{"compound": "F-terminated monoclinic HfO2(001) (7.6 bridging F/nm²)", "system": "surface O atom (bonded to 2 Hf, and to B of the adsorbate; 0.2 Å below the adsorbate-free surface's top heavy atom) beside reacted B2H6 (rearranged), adsorption density 0.95 nm⁻²", "method": "r²SCAN+rVV10", "remark": "one of several forms of this termination; the surface is metastable, as it has a lower form; other products may be lower", "shortest bond length O-Hf [Å]": 2.03, "longest bond length O-Hf [Å]": 2.06, "bond length O-B (to the adsorbate) [Å]": 1.48}